1. MgBeZn4S6 [Cm], -2% strain applied along the [100] axis: PET-OMat-S (machine-learned potential) energy relative to the unstrained cell 2.070 meV/atom, uniaxial stress, positive in tension -1.683 GPa
2. ordered Cd0.4Hg0.6S [R3m], -1.2% strain applied along the [1-100] axis: r2SCAN energy relative to the unstrained cell 0.555 meV/atom, uniaxial stress, positive in tension -0.520 GPa